FE Hf0.5Zr0.5O2(111) (Pca2_1) between (111)-oriented rhodium plates with no voltage across them, 6 cation planes thick, ordered alloy, fcc Rh strained to fit the film, abrupt single-domain model, polarization counted from cubic fluorite, polarized from bottom to top, with one O vacancy just under cation plane 3 from the bottom (by its place in the cubic fluorite), on a site that is threefold in the bulk, one per 45 Å², neutral cell, planes counted from the interface that the polarization points away from / r2SCAN+rVV10 (remark: not checked against measurements; the defect may be spread over several sites) / average Bader charge of the cations in cation plane 1: 2.53 e / average Bader charge of the cations in cation plane 2: 2.67 e / average Bader charge of the cations in cation plane 3: 2.66 e / average Bader charge of the cations in cation plane 4: 2.67 e / average Bader charge of the cations in cation plane 5: 2.67 e / average Bader charge of the cations in cation plane 6: 2.53 e